PBEsol0 run on cubic cuprous selenide (space group Fm-3m, no. 225) (remark: doubtful: the run may have ended in a false, metastable or unconverged electronic or spin state) finished: computed band-gap energy = 0.58 eV [experimental value: band gap 1.2 eV (fluorite, 300 K, direct, uncertain)]
optB88-vdW run on Zr3S4Se2 (space group P-3m1, no. 164) finished: mean atomic volume = 23.8 Å³ per atom
DFT-r2SCAN run on HfSnO4 (space group Cmmm, no. 65), pressurized to 8 GPa (remark: doubtful) finished: H − H(I41/a) = -18.82 meV atom⁻¹
PBEsol+D3(BJ) run on rutile SnO2 (space group P42/mnm), -2% uniaxial strain along [001] finished: computed band-gap energy = 1.03 eV [experimental value: unstrained SnO2 (rutile, P42/mnm): band gap 3.7 eV (0 K)]